Simulation summary

compound, space group, system, theory, remark, result
amorphous In-Ga-Zn oxide (In:Ga:Zn = 1:2:1), -, "O atom (bonded to 1 In and 2 Ga; 2.62 Å from the defect) at an O vacancy holding one H (charge +1; as H on metal; the missing O was bonded to 1 In, 2 Ga and 1 Zn; nearest metals Ga at 1.8 Å, In at 2.0 Å, Ga at 2.5 Å, Zn at 2.6 Å and Ga at 3.7 Å)", LAK on r2SCAN geometries, such values missed their lab check; a learned potential made the glass, C_Q (e²qQ/h) of ¹⁷O 5.48 MHz
wurtzite AlN, P63mc, "C on Al's site, charge -1, C relaxed off the site, no free-carrier scattering, 1e20 defects/cm³", PBEsol (partly with r2SCAN force constants) + T-matrix and Boltzmann transport, the same calculation in r2SCAN missed its lab check on dopants that give free carriers; the defect's scattering is probably a little low, average defect scattering rate of 2 THz phonons from the force-constant difference alone 0.44 ns⁻¹; average defect scattering rate of 3 THz phonons from the force-constant difference alone 2.6 ns⁻¹; average defect scattering rate of 4 THz phonons from the force-constant difference alone 10 ns⁻¹; average defect scattering rate of 6 THz phonons from the force-constant difference alone 130 ns⁻¹; average defect scattering rate of 8 THz phonons from the force-constant difference alone 140 ns⁻¹; average defect scattering rate of 12 THz phonons from the force-constant difference alone 120 ns⁻¹
monoclinic InGaZnO4, P2/m, "rhenium on the gallium site (Re_Ga), cation-ordered structure, total magnetic moment 1 μB for q = +3 and 2 μB for q = +2", HSE06, such values missed their lab check, free-to-bound emission linewidth at 0 K (electron capture in charge state +3) 0.51 eV
the gas-phase reaction GeCl3(NHtBu) → GeCl3(NH2) + Me2C=CH2, -, -, transition-state theory on ωB97M(2)//PBE0-D3(BJ), not checked against measurements, base-10 logarithm of the high-pressure limiting rate constant (in s⁻¹) at 200 °C -16.1; base-10 logarithm of the high-pressure limiting rate constant (in s⁻¹) at 300 °C -10.8; base-10 logarithm of the high-pressure limiting rate constant (in s⁻¹) at 400 °C -7.1
subsurface interstitial B under the Rh(111) surface, -, "1.8 B atoms/nm², most stable site up to 2.15 Å deep", r2SCAN+rVV10 on rescaled rev-vdW-DF2 geometries, the same calculation in rev-vdW-DF2 missed its lab check on pure metals; the slab may have a lower magnetic state, formation energy of absorbed B from gas-phase BH3 with 3/2 H2(g) as by-product (negative means exothermic) -1.57 eV; energy referenced to boron adsorbed on the surface -0.21 eV
Zr-doped BaTiO3 perovskite (4 Zr replacing Ti per 8 f.u.), -, "single SQS, fully relaxed, space group Cc, pseudocubic a ≤ b ≤ c", LDA, "not checked against measurements; the cell is polar, so this may be a frozen ferroelectric's response; includes local shifts around the defects", ionic dipole moment per unit volume from formal charges 11.9 μC cm⁻²
beta-Si3N4, P63/m, "carbon–phosphorus defect pair (C_Si–P_Si), lowest formation energy configuration for each q", r2SCAN, not checked against measurements, "(0/-) level relative to the valence band maximum 3.22 eV; pressure coefficient of the (0/-1) transition level relative to the valence band maximum 13 meV/GPa; pressure coefficient of the (0/-1) transition level relative to the conduction band, as depth below the CBM 1 meV/GPa"
bcc Mo, -, zirconium at a substitutional site (Zr_Mo), RPBE, the same calculation in PBEsol missed its lab check, "one third of the trace of the isotropic elastic dipole tensor, Tr(P)/3 (positive if the defect expands the lattice) 7.7 eV"
reaction Al(N(CH3)2)(MeCp)* → Al(N(CH3)2)* + (MeCp)* on Al/Sc-terminated Al3Sc(111), -, -, optB88-vdW//rev-vdW-DF2, this method puts whole depositions too far uphill, Δ_rE for separately adsorbed species -0.20 eV
"Sn(NMe2)4 adsorbed on Si0.5Ge0.5(100)-(2×1), with one H on each dimer atom", -, "intact molecule, surface coverage 0.82 nm^-2", r2SCAN+rVV10, "one random arrangement of the alloy; at best metastable, as a reacted form is lower in r2SCAN+rVV10", "total Bader charge summed over the adsorbate atoms, net of nuclear charge 0.00 e; change in vacuum level on adsorption -0.22 eV"
silicon (100)-(2×1) with a single iodine on each dimer atom, -, "etch step (*Si)2(*SiI)SiI + I2(g) → (*Si)2SiI2 + *SiI2 (I2 breaking the Si-Si dimer bond), cell area 1.18 nm²", HSE06-D3(BJ)//r2SCAN+rVV10, not checked against measurements; includes the strain of a crowded layer, ΔE_ads before reaction (negative if bound) -0.45 eV
SiCl(CH3)3 adsorbed on Cu(111), -, -, rev-vdW-DF2, this method missed its lab check on binding energies, adsorption free energy in the harmonic approximation at 200 °C and 10 Pa 0.71 eV; adsorption free energy in the harmonic approximation at 300 °C and 10 Pa 0.94 eV; adsorption free energy in the harmonic approximation at 400 °C and 10 Pa 1.17 eV
the aqueous cleavage of the Ge-Ge bond of Ge(OH)3-GeH3 (a cluster model of germanium) by HF2⁻, -, "3 further explicit waters, etchant at 1 mol/L, associative path", PBE0-D3(BJ)/SMD//B3LYP-D4, this method missed its lab check; ωB97M-V's barriers for Ge and SiGe are far above those from measured etch rates, Gibbs free energy barrier at 25 °C (largest rise from the reactants or any preceding minimum) 135.4 kJ/mol; log10 of the Eyring rate constant per bond (s⁻¹) at 25 °C and 1 M etchant -10.9
aqueous [Ru(H2O)6]²⁺, -, "octahedral, singlet", B3LYP-D4/C-PCM with no outer waters, -, Ru–OH2 bond length 2.136 Å
gas-phase ion-pair formation e⁻ + PO(OMe) → P(OMe)⁺ + O⁻ + e⁻, -, -, CCSD(T)//ωB97X-D3(BJ), not checked against measurements, thermochemical reaction threshold ΔE(0 K) 13.64 eV
lanthanum- and gadolinium-doped Pca2_1 HfO2 with the two dopants on 3.12% and 3.12% of the cation sites respectively and 1.56% of the O sites vacant for charge compensation, -, "unstressed, disorder represented by a single Hf30LaGdO63 quasirandom cell", r2SCAN+rVV10, -, ρ 10.284 g/cc; effective IR-active phonon frequency 301 cm-1